When the reaction Si-O + CH3OH → Si-OCH3 + H-O of one molecule with one Si-O bond in a-La₂Si₂O₇ (for one 1.62 Å Si–O bond chosen for a low-energy transition state, attacked Si bonded to 4 O, leaving O bonded to 1 Si and 2 La at 85° and 125° to that bond) is calculated with PBE0-D3(BJ) on r²SCAN+rVV10 geometries (remark: not checked against measurements; a learned potential made the glass; other bonds change too; the search is unsure in glasses with a metal), the E(pre-reaction complex) − E(empty glass) − E(free molecule) is -1.02 eV. We ran rev-vdW-DF2 on r²SCAN+rVV10 geometries on the reaction Si-N + H2S → Si-SH + H-N of one molecule with one Si-N bond in a-SiOCN containing 11 at.% H (Si₄₀O₄₀N₁₈C₁₀H₁₄ cell) (single bond of length 1.72 Å chosen for a low saddle-point energy, nearest neighbours 1 O and 3 N for the attacked Si, 1 H and 2 Si for the leaving N, angles to the bond at the latter 116° and 116°) (remark: not checked against measurements; the glass is a bond-switching model) and found that its E(pre-reaction complex) − E(empty glass) − E(free molecule) is -0.52 eV. When the reaction As-As + HF → As-F + H-As of one molecule with one As-As bond in a-As₂Se₃ (at one 2.57 Å bond picked for a low product, with the attacked As bonded to 2 Se and 1 As, and the leaving As to 2 Se and 1 As at angles of 97° and 98° to the bond) is calculated with rev-vdW-DF2 on r²SCAN+rVV10 geometries (remark: not checked against measurements; a learned potential made the glass), the E(pre-reaction complex) − E(empty glass) − E(free molecule) is -0.25 eV. When the reaction Si-N + HBr → Si-Br + H-N of one molecule with one Si-N bond in silicon-rich hydrogenated amorphous silicon nitride (SiN:H) with 13% H (modelled as Si52N56H16) (at one 1.78 Å bond picked for a low transition state, with the attacked Si bonded to 3 N and 1 Si, and the leaving N to 3 Si at angles of 103° and 113° to the bond) is calculated with r²SCAN on r²SCAN+rVV10 geometries (remark: not checked against measurements; the glass is a bond-switching model), the E(pre-reaction complex) − E(empty glass) − E(free molecule) is 0.04 eV. When the reaction P-O + CH3OH → P-OCH3 + H-O of one molecule with one P-O bond in B/P co-doped amorphous silica (3 B and 2 P per 14 Si, Si₂₈B₆P₄O₇₅ supercell) (at one 1.58 Å bond chosen for a low-energy saddle point, where the P under attack has 4 O neighbours and the leaving O has 1 P and 1 Si, its other bond lying at 137° to this one) is calculated with r²SCAN+rVV10 (remark: not checked against measurements; the glass is a bond-switching model), the E(pre-reaction complex) − E(empty glass) − E(free molecule) is -0.67 eV. We ran rev-vdW-DF2 on r²SCAN+rVV10 geometries on the reaction S-S + H2O → S-OH + H-S of one molecule with one S-S bond in a-GeS₂ (bond length 2.06 Å at one typical site, S under attack bonded to 1 S and 1 Ge, leaving S to 1 S and 1 Ge, inclined 102° to the bond) (remark: not checked against measurements; a learned potential made the glass) and found that its E(pre-reaction complex) − E(empty glass) − E(free molecule) is -0.27 eV.